DFT results

Compound  Space group  Theory  Remark  Result
H9 P1 Si3  P2₁/c, #14  DFT-HSE06  -  theoretical VBM–CBM gap 5.1 eV
H1 O24 P7 Ta2 Tl2  P2₁/m, #11  DFT-r2SCAN  -  Pugh's ratio B/G 1.69; longitudinal wave velocity 3.67 km/s; shear-wave speed c_s 2.11 km/s; mean sound speed 2.35 km/s; T_Debye 288 K; κ_min 0.75 W m-1 K-1
Ni1 Pd1 Rh1 Ti1  Pmmm, #47  DFT-r2SCAN  -  elastic constant C44 148 GPa; elastic constant C55 130 GPa; elastic constant C66 138 GPa
Ba3 Mg2 Sn9  Immm, #71  DFT-r2SCAN  -  volume per atom 31 Å³/atom
Pm1 Rb1 Te2  R3̄m, #166  r2SCAN+rVV10  -  avg. Bader charge (Rb) 0.78 e; avg. Bader charge (Pm) 1.78 e; avg. Bader charge (Te) -1.28 e
Au1 La2 Rh1  Amm2, #38  DFT-r2SCAN  -  hyperbolic spectral bandwidth Δ(ħω) 0.00 eV; average interband ε₂ between 800 and 2500 nm 32
Mn4 S8 Sr1  R3̄m, #166  DFT-r2SCAN  -  EFG tensor eigenvalue V_zz for Sr -8.39 ×10²¹ V/m²; Sr quadrupolar asymmetry parameter η_Q 0.00; absolute value of the nuclear quadrupole coupling constant of strontium 61.9 MHz; highest nuclear quadrupole resonance frequency of strontium 10.3 MHz
RbReO2F4  P-421m  DFT-r2SCAN  -  r2SCAN band gap without spin-orbit coupling 3.82 eV
Ba2 In1 Se5 Y1  Cmc2₁, #36  r2SCAN+rVV10  -  mean atoms-in-molecules (AIM) basin volume for Ba 27.0 Å3; mean atoms-in-molecules (AIM) basin volume for Y 15.5 Å3; mean atoms-in-molecules (AIM) basin volume for In 20.0 Å3; mean atoms-in-molecules (AIM) basin volume for Se 35.6 Å3
RuRhPdPt  P4mm  DFT-r2SCAN  -  theoretical band gap including spin-orbit coupling 0.00 eV
In2SnTe2  C2/m  r2SCAN+rVV10  elastically unstable  elastic constant C11 55.4 GPa; elastic constant C12 10.6 GPa; elastic constant C13 17.6 GPa; elastic constant C22 48.9 GPa; elastic constant C23 29.0 GPa; elastic constant C33 44.3 GPa
NbV5Sn2  P-4m2  DFT-r2SCAN  -  E_f -0.1 eV/atom
C6H14Cl2FeNO5  P-1  r2SCAN+rVV10  -  E_hull 121 meV per atom; cohesive energy of the solid 4.29 eV/atom; density ρ 1.73 g cm⁻³
Pd3 Sc4 Zn2  C2/m, #12  DFT-r2SCAN  -  elastic constant C44 37.2 GPa; elastic constant C55 26.0 GPa; elastic constant C66 48.1 GPa; elastic constant C15 -0.4 GPa; elastic constant C25 -5.2 GPa; elastic constant C35 -5.5 GPa
Pt1 Sb1  P2₁/m, #11  DFT-r2SCAN  -  mean atoms-in-molecules (AIM) basin volume for Pt 20.8 Å3; mean atoms-in-molecules (AIM) basin volume for Sb 19.3 Å3
Ag1 Ba2 F12 Ni3  C2/m, #12  r2SCAN+U shifted to the HSE06 gap  -  n_∞ 1.63; electronic dielectric constant 2.67; index of refraction n for 589 nm light 1.56; double refraction at long wavelengths 0.152; birefringence Δn at 589 nm 0.223; photon energy at which the direct absorption coefficient reaches 1 μm⁻¹ 1.95 eV
Ba2 P1 Sb1 Zn1  P2₁/m, #11  DFT-HSE06  -  theoretical E_g^dir 0.95 eV; theoretical band gap including spin-orbit coupling 0.92 eV; theoretical SOC-corrected minimum direct gap 0.92 eV
F6 Ra2 Sr1  Immm, #71  DFT-r2SCAN  -  mean atoms-in-molecules (AIM) basin volume for Ra 27.8 Å3; mean atoms-in-molecules (AIM) basin volume for Sr 17.3 Å3; mean atoms-in-molecules (AIM) basin volume for F 16.6 Å3
C₄H₆AgN₃O₅  Pnma, #62  DFT-HSE06  -  theoretical E_g^dir 4.22 eV; theoretical band gap including spin-orbit coupling 4.17 eV
Cu3 P1 Se4  P4̄3m, #215  DFT-r2SCAN  -  interband contribution to ε_2 at 3 eV 6.7; interband contribution to ε_2 at 5 eV 6.8
Au1 Br1 Hg3  R3̄m, #166  r2SCAN+rVV10  -  Drude plasma frequency 4.20 eV; v_F,rms 11.0 ×10⁵ m/s; bulk resistivity × electron mean free path 31.1 ×10⁻¹⁶ Ω m²; plasma frequency along the direction where it is lowest 3.80 eV; largest principal plasma frequency 4.90 eV; ρλ product along the best axis 22.3 ×10⁻¹⁶ Ω m²
SrCd3O4  Cmmm  DFT-r2SCAN  -  E_f -1.7 eV/atom
Ca4 O19 Sb6  I23, #197  DFT-HSE06  -  theoretical E_g^dir 4.24 eV; theoretical band gap including spin-orbit coupling 4.22 eV; theoretical SOC-corrected minimum direct gap 4.24 eV
MgRh4Se8  F-43m  DFT-r2SCAN  -  shortest Rh–Se bond length 2.47 Å; shortest Mg–Se bond length 2.53 Å
Ag1 Te2 Y1  P2₁/c, #14  r2SCAN+rVV10  -  volume per atom 31 Å³/atom
Ca2 Mg3 Si4  C2/m, #12  DFT-r2SCAN  -  average interband ε₂ between 800 and 2500 nm 15
Ca1 Fe3 La2 O9  Pnma, #62  r2SCAN+U  -  mean atoms-in-molecules (AIM) basin volume for Ca 11.8 Å3; mean atoms-in-molecules (AIM) basin volume for La 17.1 Å3; mean atoms-in-molecules (AIM) basin volume for Fe 7.1 Å3; mean atoms-in-molecules (AIM) basin volume for O 12.1 Å3
B8 Cu1 Dy2 O16  P2₁/c, #14  r2SCAN+U  4f levels left out  E_hull 22 meV per atom; density ρ 4.59 g cm⁻³; total magnetic moment without the 4f contribution 1 μB per formula unit
SrCuAs  I41md  DFT-r2SCAN  -  m_h* (ab plane) 0.58 m0; hole effective mass along c 0.35 m0
Pd6PtGa2  Fmmm  DFT-r2SCAN  -  unscreened free-carrier plasma energy ħω_p 5.72 eV; minimum Drude plasma frequency over polarization directions 5.32 eV; negative of the ratio of the real to the imaginary part of the permittivity at 633 nm 0.58; percentage of solar radiation absorbed by an opaque slab 33 %; VLT (10 nm film) 28 %; hyperbolic spectral bandwidth Δ(ħω) 0.00 eV
haradaite (SrVSi₂O₇)  -  r2SCAN+U  -  rate of change of the band gap with pressure -3.7 meV/GPa; theoretical V(dE_g/dV) 0.35 eV; theoretical direct-gap volume deformation potential a_V 0.13 eV; volume dependence of the magnetic moment, ∂ln m/∂ln V 0.27; modulus of hydrostatic compression 94.7 GPa
C₇H₈ClNO₆  P1̄, #2  r2SCAN+rVV10  -  E_hull 500 meV per atom; cohesive energy of the solid 4.49 eV/atom; density ρ 1.83 g cm⁻³